Simulation summary

Task: estimate the DFT-r2SCAN result for Gd2OSeF2 (P63/m) (at 600 K).
Answer: lattice thermal conductivity κL 1.8 W/m·K, lattice thermal conductivity κl in the absence of isotopic disorder 1.8 W/m·K, κ_lat (grain size 100 nm) 1.5 W/m·K, lattice contribution to the thermal diffusivity 0.74 mm²/s, CV per unit volume 2.41 MJ/(m³ K) and specific-heat-weighted anharmonic phonon linewidth in percent of frequency 4.4

Task: estimate the DFT-r2SCAN result for beta-strontium orthosilicate (No. 14) (at 300 K).
Answer: lattice thermal conductivity κL 1.8 W/m·K, lattice thermal conductivity κl in the absence of isotopic disorder 1.8 W/m·K, κ_lat (grain size 100 nm) 1.5 W/m·K, lattice contribution to the thermal diffusivity 0.82 mm²/s, CV per unit volume 2.22 MJ/(m³ K) and specific-heat-weighted anharmonic phonon linewidth in percent of frequency 3.3